Calculated properties

* TiSi2 in Fddd, randomly placed Pt atoms on Ti sites, 11.9 per 100 lattice sites, or 36% of the Ti sites: r²SCAN on PBEsol geometries (remark: many defects may have changed form on relaxing; a cell changed shape, which a film might not allow) Fermi-level DOS per atom 0.31 states/(eV atom)
* α-cristobalite SiO2(101) with 4.9 single Si-OH groups per nm², reaction O-AlMeCl* + O3 → O-AlCl(CH2-OOOH)* (oxidant's insertion; following O-H* + AlMe2Cl → O-AlMeCl* + CH4; the grafted Al is bonded to one O and one OH of the surface), 1.63 nm² slab cell: HSE06-D3(BJ)//r²SCAN+rVV10 (remark: not checked against measurements; one determinant describes ozone poorly; the saddle may be that of another motion) activation barrier relative to the adsorbed state 0.55 eV, ΔE_TS with reactants at infinite separation as reference 0.25 eV, backward reaction barrier 2.39 eV, E_a,overall (largest energy increase from any state to a later one) 0.55 eV
* hafnium zirconate in Pc, La_{Hf}–Ta_{Hf} center, polar orthorhombic phase, Hf and Zr in alternate (001) planes, charge -1, spin 1/2, about C1 symmetry, nucleus: O with 1 Ta at 2.09 Å, 2 Zr at 2.13 to 2.26 Å and 1 Hf at 2.27 Å, 2.09 Å from the atom with the most spin: DD-PBE0 on HSE06 geometries isotropic ¹⁷O HFCC 2.14 MHz, axial component of the ¹⁷O hyperfine tensor, (A∥ − A_iso)/2 -2.44 MHz, ¹⁷O NQCC -1.65 MHz, N↑ − N↓ in the atom's Voronoi cell 0.025 electrons
* Si(001)-2×1 slab with Ge as its top layer and no other adsorbates, reaction CH2* → CH* + H* (decomposition of an adsorbed fragment; the group's H moves to a surface Ge atom that is two bonds from its site) bridging the two atoms of one dimer (Ge and Ge), periodic cell with a 2.36 nm² cross section: RPBE//r²SCAN+rVV10 (remark: r2SCAN+rVV10 missed its lab check on barriers) energy barrier 2.61 eV, ΔE‡_rev 1.23 eV